DFT results

According to transition-state theory on rev-vdW-DF2//r2SCAN+rVV10, the reaction Ru(tmm)(CO)3 → Ru(tmm)(CO)2* + CO (Ru(tmm)(CO)3 = tricarbonyl(trimethylenemethane)ruthenium) on SiO2(101) (α-cristobalite, 4.9 surface Cl/nm²) (surface cell area 1.63 nm², p = 10 Pa) (remark: this method missed its lab check on sticking probabilities) has an Arrhenius parameter E_a for the rate constant from the adsorbed state at 250 °C of 1.80 eV, a log10 of the rate constant from the adsorbed state in s⁻¹ at 250 °C of -3.1, a log10(k_rev/s⁻¹) at 250 °C of 10.6 and a log10 of the reaction probability per surface collision at 250 °C of -17.9.